Computed values

Al3BP3As (#25), substitutional Sn on the P site (next to 2 Al and 2 B), 1 out of 12 by r2SCAN+D3(BJ)-ATM (remark: doubtful: it includes the strain energy of another functional's geometry) -> substitution energy E_sub 2.07 eV
KPb2C2O6F (#194), ultrathin sheet, 1 layer thick by HSE06+D3 -> energy of cleavage 0.42 J/m²
PtZn3(100) (#59), 6.5 Å thick film by r2SCAN+SOC -> electronic density of states near the Fermi level (within about 0.2 eV) 0.359 states/eV per atom
hexagonal ZIS (#164) by LDA -> calculated HOMO-LUMO gap 0.140 eV
KNaPdAs2 (#63) by HSE06 -> heat of formation -0.63 eV atom⁻¹
Ca4Pt2Pd(10-11) (#166), 8.3 Å thick film by LDA -> electron work function 2.71 eV
Ga2SiS(110) (#122), 11.7 Å thick film by HSE06 -> valence band maximum below the vacuum level 5.53 eV
K2SCl6 (#225) by HSE06 -> calculated widest DOS gap near the Fermi level E_F 2.733 eV, calculated HOMO-LUMO gap 2.733 eV